Calculations on platinum substitution for cobalt at the type B interface between CoSi2(111) and Si(111) (1.95×10¹⁴ atoms/cm²) with r2SCAN (remark: an idealized interface; this method failed its lab check) yield an electron Schottky barrier height shift, doped minus undoped of -0.11 eV.

With r2SCAN+rVV10, we obtain for the cubic Sr3SnO (100)/cubic MgS (100) interface (remark: this method failed a lab check: work of separation) a W_sep of 1.02 J/m².

With r2SCAN+rVV10 with HSE06 band edges, we obtain for monolayer PdS2 stacked on monolayer SnSe2 (remark: this method failed a lab check: barrier for holes) a VBM of SnSe2 relative to PdS2 of -0.297 eV.

Calculations on CuZn(110) on BAs(110) (zinc blende structure) with r2SCAN+rVV10 (remark: this method failed its lab check) yield a W_sep of 1.70 J/m², a Wad (capped at 2γ_metal) of 1.70 J/m² and an equilibrium contact angle of 87 degrees.

Calculations on the orthorhombic LaYO3 (100)/sulvanite-type Cu3TaTe4 (110) interface with r2SCAN+rVV10 yield a W_sep of 0.94 J/m², a shortest distance across the interface of 1.87 Å and an interfacial dipole shift of -0.29 eV.

Calculations on a-Al0.9Hf0.1O1.55 in contact with 4H-SiC with r2SCAN with hybrid band edges (remark: a learned potential made the glass) yield a VBM of 4H-SiC relative to Al0.9Hf0.1O1.55 of 3.011 eV.

Calculations on a-Al0.9Zn0.1O1.45 in contact with 4H-SiC with r2SCAN with hybrid band edges (remark: a learned potential made the glass) yield a VBM of 4H-SiC relative to Al0.9Zn0.1O1.45 of 3.243 eV.

Calculations on the monoclinic NbTe2 (10-1)/monoclinic SrGeO3 (11-1) interface with r2SCAN+rVV10 yield a shortest distance across the interface of 2.06 Å and an interfacial dipole shift of 0.97 eV.